PtGaSi (space group #166), (0001) facet by PET-MAD (on structures that it relaxed, not DFT) -> energy barrier for dissociating gaseous H₂ on the surface from a machine learning force field (MLFF), with structures optimised by the same model 0.92 eV
In2PAs on Ga2In2AsSb3 at +0% strain, cation first by DFT (PBEsol) -> magnitude of the barrier-layer strain εb 3.72 %